First-principles data

Formula  Symmetry  System  Method  Remark  Result
CdCrF6  R-3  -  PBEsol+DMFT  -  maximum dynamically screened moment of a d shell in the paramagnetic state 1.965 Bohr magnetons; max. instantaneous d moment 2.206 Bohr magnetons
Fe4NiAl5  P4/mmm  -  PBEsol+DMFT  -  maximum dynamically screened moment of a d shell in the paramagnetic state 0.646 Bohr magnetons; max. instantaneous d moment 1.750 Bohr magnetons
HfVGe(001) slab  P4/nmm, no. 129  7.2 Å thin film  PBEsol+DMFT  -  maximum dynamically screened moment of a d shell in the paramagnetic state 0.261 Bohr magnetons; max. instantaneous d moment 1.872 Bohr magnetons; QP mass enhancement 1.120
Hf2Fe3Sn  P6_3/mmc, no. 194  -  PBEsol+DMFT  -  maximum dynamically screened moment of a d shell in the paramagnetic state 1.048 Bohr magnetons; max. instantaneous d moment 2.010 Bohr magnetons; QP mass enhancement 2.686
HfTiZr4Ga4  P4/m, no. 83  -  PBEsol+DMFT  -  maximum dynamically screened moment of a d shell in the paramagnetic state 0.755 Bohr magnetons; max. instantaneous d moment 1.737 Bohr magnetons; QP mass enhancement 1.236
CrIr3  Pm-3m, no. 221  Ni dopant on an Ir site (Ni_Ir), 8.33% Ni doping  PBEsol+DMFT  -  maximum dynamically screened moment of a d shell in the paramagnetic state 1.071 Bohr magnetons; max. instantaneous d moment 2.280 Bohr magnetons
YNiO3  Pnma  (100) surface, 5.5 Å film  PBEsol+DMFT  -  maximum dynamically screened moment of a d shell in the paramagnetic state 0.965 Bohr magnetons; max. instantaneous d moment 1.354 Bohr magnetons
CoI3  C2/m  -  PBEsol+DMFT  -  maximum dynamically screened moment of a d shell in the paramagnetic state 0.034 Bohr magnetons; max. instantaneous d moment 1.292 Bohr magnetons
Ti4Fe3Pd  P4/mmm  -  PBEsol+DMFT  -  maximum dynamically screened moment of a d shell in the paramagnetic state 0.478 Bohr magnetons; max. instantaneous d moment 1.798 Bohr magnetons
thortveitite-type Mn2P2O7  -  Fe dopant on a Mn site (Fe_Mn), substitution level 1/8  PBEsol+DMFT  not the ground state  maximum dynamically screened moment of a d shell in the paramagnetic state 4.874 Bohr magnetons; max. instantaneous d moment 4.887 Bohr magnetons
Hf3TiN4  P4/mmm, no. 123  -  PBEsol+DMFT  -  maximum dynamically screened moment of a d shell in the paramagnetic state 0.164 Bohr magnetons; max. instantaneous d moment 1.452 Bohr magnetons
D03 Fe3Ga  Fm-3m, no. 225  Cu dopant on a Fe site (Cu_Fe) (next to 8 Fe), substitution level 1/24  PBEsol+DMFT  -  maximum dynamically screened moment of a d shell in the paramagnetic state 2.278 Bohr magnetons; max. instantaneous d moment 2.577 Bohr magnetons